Calculated properties

crystal, theory, remark, result
InAlAs (In content 37.5%)–InAlAs (In content 87.5%) heterointerface (substrate: InP(001)), HSE06 + SOC, -, electron barrier from the first layer into the second -0.690 eV; hole barrier from the first layer into the second -0.321 eV; calculated first layer's gap 1.611 eV; calculated second layer's gap 0.600 eV
orthorhombic Pd3B(001)/monoclinic La2Si2O7(011), r2SCAN+rVV10 with HSE06 band edges, this method failed a lab check: a barrier's change between two metals on one substrate, electron barrier 4.12 eV; hole barrier 2.83 eV
cubic TaN(100)/hexagonal LaSeF(0001), r2SCAN+rVV10, this method failed a lab check: work of separation, work of separation 0.93 J/m²
ScPt3 deposited on ZnTe(001), r2SCAN with HSE06 band edges, this method failed its lab check, electron barrier 1.33 eV; hole barrier 0.63 eV
hexagonal MoTe2(0001) grown on monoclinic ZnSiO3(110), r2SCAN+rVV10 with HSE06 band edges, -, valence offset (film less substrate) 3.44 eV; conduction offset (film less substrate) -0.90 eV
GeSe homobilayer, r2SCAN+rVV10, this method failed a lab check: normal stiffness, normal stiffness 84.4 GPa/nm
monolayer WS2 on PdTe2, r2SCAN+rVV10 with HSE06 band edges, "this method failed a lab check: a barrier's change between two contacts, against spectra", electron barrier 0.961 eV; hole barrier 1.106 eV
hexagonal InN(10-10) grown on orthorhombic BaSiO3(001), r2SCAN+rVV10 with HSE06 band edges, -, valence offset (film less substrate) 2.12 eV; conduction offset (film less substrate) -3.65 eV
GaS/WSSe bilayer, HSE06 with r2SCAN's spin-orbit shift, -, calculated lower sheet's gap 1.904 eV; calculated upper sheet's gap 3.297 eV
"a-HfO2 with a crystalline ZrN overlayer, interfacial oxygen 2 nm⁻²", DFT (r2SCAN), a learned potential made the glass, work function of the parted electrode 4.636 eV; unrelaxed work of separation 3.649 J/m²
Pb(111) on PbWO4(001), r2SCAN+rVV10, this method failed a lab check: a work of adhesion's change between two substrates, work of separation 0.38 J/m²; work of adhesion (at most twice the metal's surface energy) 0.38 J/m²; contact angle 101 degrees
a-SiO2 with a MoSb overlayer, DFT (r2SCAN), a learned potential made the glass, effective work function 4.439 eV; work function of the parted electrode 4.464 eV; unrelaxed work of separation 0.023 J/m²
C15 PrMg2(100)/tetragonal AgLaOS(102), r2SCAN+rVV10 with HSE06 band edges, this method failed a lab check: a barrier's change between two metals on one substrate; 4f levels left out, electron barrier 0.31 eV; hole barrier 2.08 eV
cubic TiN(100)/orthorhombic InBr(010), r2SCAN+rVV10, -, shortest distance across 3.06 Å; interface dipole -0.32 eV
P63/mmc Cr2AlC(0001) on P4/mbm KAlF4(001), r2SCAN+rVV10, this method failed a lab check: work of separation, work of separation 0.13 J/m²
Os(0001)–1L-antimonene interface, r2SCAN+rVV10, -, unrelaxed work of separation 1.800 J/m²; spacing 2.465 Å; work function of the contact 5.479 eV; change of vacuum level on adding the sheet -1.006 eV